First-principles data

tetragonal BaO3Ti ((110) biaxial strain, ε = -0.8%) was studied in SOGGA, where its energy difference ΔE with respect to the unstrained lattice equals 1.688 meV per atom and its mean in-plane stress σ_∥ (positive = tensile) equals -2.418 GPa. In2C3N6 (space group C2/m) (+3% uniaxial strain along [100], other dimensions held) was studied in r2SCAN+D4, where its energy difference ΔE with respect to the unstrained lattice equals 4.085 meV per atom and its longitudinal stress in uniaxial tension (+) or compression (−) equals 3.554 GPa. Within SOGGA11, wurtzite MgSe ((10-10) biaxial strain, ε = +2.4%) is found to have an energy difference ΔE with respect to the unstrained lattice of 4.909 meV per atom and a mean in-plane stress σ_∥ (positive = tensile) of 1.254 GPa. In2Ga3NAs4 (space group R3m) (+3% biaxial strain in the (0001) plane) was studied in PET-OMat-S (machine-learned potential), where its energy difference ΔE with respect to the unstrained lattice equals 15.98 meV per atom and its mean in-plane stress σ_∥ (positive = tensile) equals 3.446 GPa. Sc2AlN3 (space group I4/mmm) (+2% biaxial strain in the (001) plane, other dimensions held) was studied in PBEsol, where its energy difference ΔE with respect to the unstrained lattice equals 12.25 meV per atom and its mean in-plane stress σ_∥ (positive = tensile) equals 9.093 GPa. Within r2SCAN, Y2CN2O2 (space group P-3m1) (+3% biaxial strain in the (0001) plane, other dimensions held) is found to have an energy difference ΔE with respect to the unstrained lattice of 19.59 meV per atom and a mean in-plane stress σ_∥ (positive = tensile) of 7.341 GPa. Within BEEF-vdW, orthorhombic ordered PbSbO2Br0.5Cl0.5 (space group Amm2) (uniaxially strained by -1.6% along [001]) is found to have an energy difference ΔE with respect to the unstrained lattice of 0.769 meV per atom and a longitudinal stress in uniaxial tension (+) or compression (−) of -0.610 GPa. Within HSE03, rhombohedral ordered Ga0.5Al1.5PBi (space group R3m) ((0001) biaxial strain, ε = -1.5%) is found to have an energy difference ΔE with respect to the unstrained lattice of 4.901 meV per atom and a mean in-plane stress σ_∥ (positive = tensile) of -2.018 GPa.